Calculated properties

formula, symmetry, system, theory, volume [Å^3/atom]
In2GaP3, P3m1, -, r2SCAN, 23.9
Na₄SSe, Amm2, -, SevenNet-l3i5 (machine-learned potential), 22.3
InGaTe2, I222, +1% biaxial strain in the (100) plane, PBE, 31.4
TaMoN₂, P6̄m2, -, PBEsol, 10.3
Sr₂HfGeO₆, Fm3̄m, -, r2SCAN, 12.3
InSn, C222, -, PBEsol, 26.7
FeNi₄, C2/m, -, EAM (force field), 10.6
γ-InSe, -, -, r²SCAN+rVV10, 29.4